MgMnC2O6 (space group R-3), -1.5% biaxial strain in the (10-10) plane, other dimensions held by SOGGA11 -> net magnetic moment 0.50 μB per atom
Ni4InGe3 (nickel indium germanide) (space group Im-3m), at the lattice parameters of Ni4AlGe3 by mBEEF -> net magnetic moment 0.00 μB per atom
Co2B (space group I4/mcm), +1.6% biaxial strain in the (001) plane, other dimensions held by PBEsol -> net magnetic moment 0.65 μB per atom [experiment: unstrained Co2B (I4/mcm): saturation moment per atom = 0.507 μB (printed per 3d atom)]
InMnVH6 (indium manganese vanadium hydride) (space group P312) by LDA -> net magnetic moment 0.00 μB per atom
Fe4AsP (space group Imma) by PBEsol+SOC (remark: not the ground state) -> net magnetic moment 1.04 μB per atom
full-Heusler VRu2Si by vdW-DF-cx (remark: not the ground state) -> net magnetic moment 0.20 μB per atom
CdI2-type VI2 (space group P-3m1), uniaxially strained by -1.5% along [1-100] by rVV10 -> net magnetic moment 1.00 μB per atom
Sr2Fe2OSe2F2 (space group I4/mmm), external pressure of 8 GPa by PBEsol+SOC -> net magnetic moment 0.81 μB per atom
W-Mn-Pt compound WMn2Pt (space group P4/mmm), uniaxially strained by +0.8% along [110] by LDA -> net magnetic moment 0.36 μB per atom
V-Cr-Pt compound VCrPt4 (space group Pmmm), uniaxially strained by -3% along [010] by PBEsol -> net magnetic moment 0.16 μB per atom
MnHgCl2 (manganese mercury chloride) (space group C2/m), biaxially strained by +2.4% in the (010) plane by LDA -> net magnetic moment 0.00 μB per atom
LiFeHf2O6 (lithium iron hafnium oxide) (space group R3) by PBEsol+SOC -> net magnetic moment 0.50 μB per atom